Simulation summary

Task: estimate the CCSD(T)//ωB97X-D3(BJ) result for the gas-phase oxidative addition of H₂O to Rh(CH₂CHCH₂)(CO) to form RhH(CH₂CHCH₂)(OH)(CO) (remark: the same calculation in ωB97M-V missed its lab check on activation energies; its basis overbinds saddles with such heavy atoms, so the barrier is probably too low).
Answer: activation enthalpy at 298 K (from separated reactants, singlet path) 40.9 kJ/mol

Q: What does ωB97M-V//PBE0-D3(BJ) give for the gas-phase reaction SbH2(NEt2) → SbH3 + EtN=CHMe (remark: not checked against measurements)?
A: The activation enthalpy at 298 K (one step) is 260.9 kJ/mol, the Gibbs energy of activation at 298 K and 1 bar (one step) is 262 kJ/mol, the Gibbs energy of activation at 500 K and 1 bar (one step) is 262 kJ/mol and the Gibbs energy of activation at 700 K and 1 bar (one step) is 261 kJ/mol.

Q: What does CCSD(T)//ωB97X-D3(BJ) give for the abstraction reaction SiCl(CH₃)₃ + H → Si(CH₃)₃ + HCl in the gas phase (remark: the same calculation in ωB97M-V missed its lab check on activation energies)?
A: The activation enthalpy at 298 K (from separated reactants, doublet path) is 85.6 kJ/mol.

Q: What does ωB97M-V//PBE0-D3(BJ) give for the gas-phase reaction Ga(iPr-amd) + H2O → Ga(OH) + HiPr-amd (iPr-amd: N,N'-diisopropylacetamidinato) (remark: not checked against measurements; the saddle lies below the separated products; the reactants first form a complex; the barrier from the reactants' complex may be much higher)?
A: The activation enthalpy at 298 K (one step, from separated reactants) is -18.3 kJ/mol, the Gibbs energy of activation at 298 K and 1 bar (one step, from separated reactants) is 35 kJ/mol, the Gibbs energy of activation at 500 K and 1 bar (one step, from separated reactants) is 70 kJ/mol and the Gibbs energy of activation at 700 K and 1 bar (one step, from separated reactants) is 104 kJ/mol.

Q: What does ωB97M-V//PBE0-D3(BJ) give for the gas-phase reaction MoBr5 + NH3 → MoBr4(NH2) + HBr (remark: not checked against measurements; the barrier from the reactants' complex may be much higher)?
A: The activation enthalpy at 298 K (one step, from separated reactants) is 35.8 kJ/mol, the Gibbs energy of activation at 298 K and 1 bar (one step, from separated reactants) is 84 kJ/mol, the Gibbs energy of activation at 500 K and 1 bar (one step, from separated reactants) is 117 kJ/mol and the Gibbs energy of activation at 700 K and 1 bar (one step, from separated reactants) is 151 kJ/mol.

Task: estimate the CCSD(T)//PBE0-D3(BJ) result for the gas-phase reaction Al(CH3)I2 → AlI + CH3I (remark: the same calculation in ωB97M-V missed its lab check on main-group barriers).
Answer: activation enthalpy at 298 K (one step) 384.1 kJ/mol

Task: estimate the ωB97M-V//ωB97X-D3(BJ) result for the vapor-phase ligand metathesis of GeCl₄ with Si₂H₆ giving GeHCl₃ and SiH₃SiH₂Cl (remark: not checked against measurements).
Answer: activation enthalpy at 298 K (from separated reactants, singlet path) 170.1 kJ/mol

Q: What does optB88-vdW//PBE0-D3(BJ) give for the gas-phase reaction Al(CH3CH(CH3)O)(N(CH3)2)2 → Al(CH3CH(CH2)O)(N(CH3)2) + HN(CH3)2 (remark: the same calculation in ωB97M-V missed its lab check on main-group barriers; the saddle lies below the separated products)?
A: The activation enthalpy at 298 K (one step) is 149.1 kJ/mol.

Task: estimate the ωB97M-V//PBE0-D3(BJ) result for the gas-phase reaction P(NEtMe)3 → P(NHMe)(NEtMe)2 + C2H4 (remark: not checked against measurements).
Answer: activation enthalpy at 298 K (one step) 271.2 kJ/mol, Gibbs energy of activation at 298 K and 1 bar (one step) 274 kJ/mol, Gibbs energy of activation at 500 K and 1 bar (one step) 275 kJ/mol and Gibbs energy of activation at 700 K and 1 bar (one step) 276 kJ/mol

Task: estimate the PW6B95-D3(BJ)//ωB97X-D3(BJ) result for the gas-phase reaction HN(CH3)2 + cyclo[NHSiH2NHSiH2] → CH3N(CH3)SiH2NHSiH2NH2 (second reactant: a molecular model of a silazane ring of two Si; surface modeled: silicon nitride) (remark: not checked against measurements; a structure keeps a stray imaginary mode).
Answer: activation enthalpy at 298 K (from separated reactants, singlet path) 39.0 kJ/mol

Q: What does PW6B95-D3(BJ)//ωB97X-D3(BJ) give for the gas-phase reaction H2O + cyclo[OSiH2OSiH2OSiH2] → HOSiH2OSiH2OSiH2OH (second reactant: a molecular model of a siloxane ring of three Si; surface modeled: silica) (remark: not checked against measurements)?
A: The activation enthalpy at 298 K (from separated reactants, singlet path) is 102.8 kJ/mol.

Task: estimate the CCSD(T)//PBE0-D3(BJ) result for the gas-phase reaction Rh(allyl)(chd) + H2 → RhH(chd) + propene (chd: 1,3-cyclohexadiene) (remark: not checked against measurements; a lower saddle may have been missed; oxidative addition wasn't searched).
Answer: activation enthalpy at 298 K (one step, from separated reactants) 175.9 kJ/mol